PBEsol+SOC gives U₂TlSe₆ [Immm] an average DOS within approximately ±0.2 eV of the Fermi level of 1.252 states/eV per atom, a largest atomic spin magnetic moment of 1.389 Bohr magnetons and a magnitude of the largest atomic orbital magnetic moment of 1.804 Bohr magnetons.

SOGGA predicts that VNi₅ [F4̄3m] has an average DOS within approximately ±0.2 eV of the Fermi level of 0.820 states/eV per atom.

WC gives NbGe₂O₆ [P3̄1m] an average DOS within approximately ±0.2 eV of the Fermi level of 0.346 states/eV per atom.

DFT-PBEsol predicts that Ni3Au2AgIn2 [Amm2] (remark: doubtful: the average over energy may be far from the value at the Fermi level itself, and can even change the other way) has an average DOS within approximately ±0.2 eV of the Fermi level of 0.548 states/eV per atom.

DFT-PBEsol gives V₃MoAl₂C₂ [P3m1] an average DOS within approximately ±0.2 eV of the Fermi level of 0.567 states/eV per atom.

DFT (LDA) gives In₃O [P6₃22] an average DOS within approximately ±0.2 eV of the Fermi level of 0.214 states/eV per atom.

rev-vdW-DF2 gives ReSeTe [P6₃mc] (remark: doubtful: it relaxed to a cell whose proportions differ from the given one's by over 8%) an average DOS within approximately ±0.2 eV of the Fermi level of 0.971 states/eV per atom.

DFT-HSE06 predicts that Pt₄Ag₃Sn [I4/mmm] ((110) in-plane biaxial strain of -2.4%) (remark: doubtful: the k-mesh, or the interpolation on it, may be too coarse) has an average DOS within approximately ±0.2 eV of the Fermi level of 0.293 states/eV per atom.

rev-vdW-DF2 predicts that Hf₃Nb₃Pt₂ [Pmm2] ([010] axis strained uniaxially by -4.5%) has an average DOS within approximately ±0.2 eV of the Fermi level of 0.644 states/eV per atom.

DFT-r2SCAN predicts that ScTiCu [P6̄2m] has an average DOS within approximately ±0.2 eV of the Fermi level of 0.833 states/eV per atom, a spin polarization P close to the Fermi level of 46.79 % and a largest atomic spin magnetic moment of 0.810 Bohr magnetons.

HSE12s gives A15 V₃Sn ((111) in-plane biaxial strain of -1.5%) an average DOS within approximately ±0.2 eV of the Fermi level of 0.839 states/eV per atom, an E_strain of 0.846 meV atom⁻¹ and a mean in-plane stress σ∥ (positive = tensile) of -1.051 GPa.

DFT-PBEsol predicts that ZrW₂NbC₄ [C2/m] has an average DOS within approximately ±0.2 eV of the Fermi level of 0.271 states/eV per atom.

HISS predicts that ordered Zr₁.₅Ti₁.₅Ir [R32] has an average DOS within approximately ±0.2 eV of the Fermi level of 0.676 states/eV per atom.

SCAN predicts that Ag [Pm3̄n] has an average DOS within approximately ±0.2 eV of the Fermi level of 0.268 states/eV per atom.

DFT-PBEsol predicts that CuNi5Zn2 [I4/mmm] (on the lattice of CuNi5Al2) has an average DOS within approximately ±0.2 eV of the Fermi level of 1.088 states/eV per atom, a spin polarization P close to the Fermi level of -22.37 % and a largest atomic spin magnetic moment of 0.291 Bohr magnetons.

DFT-r2SCAN predicts that Ti₃VMoC₅ [Cm] has an average DOS within approximately ±0.2 eV of the Fermi level of 0.311 states/eV per atom.